## orthorhombic ordered ScSe0.2S0.8 in Immm, -0.5% strain applied along the [100] axis
DFT (r2SCAN) results
density of states within about 0.2 eV of the Fermi level: 0.545 states/eV per atom
energy relative to the unstrained cell: 0.177 meV/atom
uniaxial stress, positive in tension: -0.571 GPa

## monoclinic GaB4AsSb4 in Cm, biaxially strained by -3.6% in the (001) plane, cell otherwise fixed
DFT (r2SCAN) results
density of states within about 0.2 eV of the Fermi level: 0.057 states/eV per atom
energy relative to the unstrained cell: 38.97 meV/atom
mean in-plane stress, positive in tension: -9.599 GPa

## cubic VAu3 in Pm-3m
r²SCAN+SOC results
density of states within about 0.2 eV of the Fermi level: 0.770 states/eV per atom
largest spin moment on one atom: 2.667 μB
largest orbital moment on one atom, in size: 0.043 μB

## rhombohedral In2Sn5 in R-3m
DFT (PBEsol) results
remark: doubtful
density of states within about 0.2 eV of the Fermi level: 0.457 states/eV per atom

## trigonal Ti2TaV3C4 in P-3m1
DFT (r2SCAN) results
density of states within about 0.2 eV of the Fermi level: 0.454 states/eV per atom
spin polarisation near the Fermi level: 20.63 %
largest spin moment on one atom: 0.863 μB

## tetragonal NiCu3Al in I4mm
SG4 results
density of states within about 0.2 eV of the Fermi level: 0.440 states/eV per atom

## orthorhombic Sc3Ga in Immm
DFT (PBEsol) results
density of states within about 0.2 eV of the Fermi level: 0.887 states/eV per atom
mean Fermi velocity: 2.694 10⁵ m/s
energy relative to the P63/mmc structure: -1.16 meV/atom

## L12 TiPd3 in Pm-3m, -1.2% uniaxial strain along [111]
DFT (PBEsol) results
density of states within about 0.2 eV of the Fermi level: 0.551 states/eV per atom
mean Fermi velocity: 2.099 10⁵ m/s
energy relative to the unstrained cell: 2.186 meV/atom
uniaxial stress, positive in tension: -3.948 GPa

## monoclinic CrFeIr2 in P2/m
optB88-vdW results
density of states within about 0.2 eV of the Fermi level: 0.965 states/eV per atom
spin polarisation near the Fermi level: 12.68 %
largest spin moment on one atom: 1.370 μB

## CuPt-ordered In2AsSb in R3m
DFT (PBEsol) results
density of states within about 0.2 eV of the Fermi level: 0.041 states/eV per atom

## tetragonal Ir3Co in I4/mmm, -1% strain applied along the [001] axis
hybrid DFT (HSE06) results
density of states within about 0.2 eV of the Fermi level: 0.526 states/eV per atom
spin polarisation near the Fermi level: -18.67 %
largest spin moment on one atom: 2.263 μB

## tetragonal ordered Zr0.5Ti0.5Pd in P4/mmm, (001) plane strained biaxially by -1%
HSE03 results
density of states within about 0.2 eV of the Fermi level: 0.661 states/eV per atom
mean Fermi velocity: 4.799 10⁵ m/s

## cubic Cd6Si2NF in Fm-3m, lattice fixed to that of Ca6Si2NF
DFT (r2SCAN) results
density of states within about 0.2 eV of the Fermi level: 0.391 states/eV per atom

## orthorhombic Pt3Co3Al2 in Pmmm
hybrid DFT (HSE06) results
density of states within about 0.2 eV of the Fermi level: 0.256 states/eV per atom
spin polarisation near the Fermi level: -26.29 %
largest spin moment on one atom: 1.994 μB

## MnP-type PdGe in Pnma
DFT (PBEsol) results
density of states within about 0.2 eV of the Fermi level: 0.237 states/eV per atom
shear modulus (Hill average): 51.54 GPa
Young's modulus (Hill average): 138.3 GPa
Poisson's ratio (Hill average): 0.341
longitudinal speed of sound in a polycrystal: 4.771 km/s
transverse speed of sound in a polycrystal: 2.342 km/s

## monoclinic PtV2Te6 in C2/m
MS-B86bl results
density of states within about 0.2 eV of the Fermi level: 0.628 states/eV per atom

## Li7Cu in Cmmm
DFT (LDA) results
density of states within about 0.2 eV of the Fermi level: 0.394 states/eV per atom

## 1T-tungsten(IV) selenide
r²SCAN+D3(BJ) results
density of states within about 0.2 eV of the Fermi level: 0.405 states/eV per atom
mean Fermi velocity: 4.139 10⁵ m/s

## Si2C3 in Imm2
GFN1-xTB (tight binding) results
density of states within about 0.2 eV of the Fermi level: 0.204 states/eV per atom

## tetragonal Sc4CGa2 in I4/mmm
mBEEF results
density of states within about 0.2 eV of the Fermi level: 0.495 states/eV per atom

## Sc4RhPt2Ga in R-3m
DFT (PBEsol) results
density of states within about 0.2 eV of the Fermi level: 0.602 states/eV per atom

## cubic CoV in Pm-3m, +0.5% strain applied along the [110] axis
LAK results
density of states within about 0.2 eV of the Fermi level: 0.349 states/eV per atom
mean Fermi velocity: 2.633 10⁵ m/s
spin polarisation near the Fermi level: 76.01 %
largest spin moment on one atom: 1.777 μB
energy relative to the unstrained cell: 0.232 meV/atom
uniaxial stress, positive in tension: 1.409 GPa

## rhombohedral W2Al3C5 in R-3m
DFT (r2SCAN) results
density of states within about 0.2 eV of the Fermi level: 0.316 states/eV per atom

## CaAgSe2 in P4/mmm
BLYP results
density of states within about 0.2 eV of the Fermi level: 0.388 states/eV per atom
mean Fermi velocity: 5.940 10⁵ m/s

## tetragonal CuAlOSe in P4/nmm, pressurized to 0.5 GPa
TPSS results
density of states within about 0.2 eV of the Fermi level: 0.225 states/eV per atom

## MoP2 in C2/m, -1.2% uniaxial strain along [001]
OFR2 results
density of states within about 0.2 eV of the Fermi level: 0.270 states/eV per atom

## CrV2WN4 in P-6m2
optB88-vdW results
density of states within about 0.2 eV of the Fermi level: 0.572 states/eV per atom

## hexagonal TiVInC in P63mc
LDA (VWN) results
density of states within about 0.2 eV of the Fermi level: 0.609 states/eV per atom

## trigonal SnGeS3 in P-31m, lattice fixed to that of SnGeSe3
DFT (r2SCAN) results
density of states within about 0.2 eV of the Fermi level: 0.558 states/eV per atom

## tetragonal Ni5Al in P4/mmm
LDA (VWN) results
density of states within about 0.2 eV of the Fermi level: 1.268 states/eV per atom
spin polarisation near the Fermi level: -29.61 %
largest spin moment on one atom: 0.441 μB

## orthorhombic Sc2Ir2Al in Immm
DFT (PBEsol) results
density of states within about 0.2 eV of the Fermi level: 0.516 states/eV per atom
shear modulus (Hill average): 49.04 GPa
Young's modulus (Hill average): 133.0 GPa
Poisson's ratio (Hill average): 0.356
longitudinal speed of sound in a polycrystal: 4.790 km/s
transverse speed of sound in a polycrystal: 2.263 km/s

## orthorhombic Ir3Pt4 in Imm2
DFT (r2SCAN) results
density of states within about 0.2 eV of the Fermi level: 1.360 states/eV per atom